First-principles data

At the DFT-r2SCAN level, the sodium scandium sulfide NaScS2 (space group R-3m, no. 166) shows a density of 2.73 g/cm³, an energy above competing phases of -168 meV/atom and a cohesive energy of 4.77 eV/atom.

According to r²SCAN+U+rVV10, the gadolinium copper oxide Gd3CuO6 (space group R-3, no. 148) has a density of 7.61 g/cm³ and an energy above competing phases of 108 meV/atom.

According to DFT-r2SCAN, Ho4NiRh3 intermetallic (space group Pmmm, no. 47) has a density of 11.14 g/cm³, an energy above competing phases of 17 meV/atom and a states at Fermi level of 0.50 per eV per atom.

According to DFT-r2SCAN, Ba2MgC6O6N6 (space group R-3, no. 148) has a density of 3.83 g/cm³, an energy above competing phases of 2 meV/atom and a cohesive energy of 5.95 eV/atom.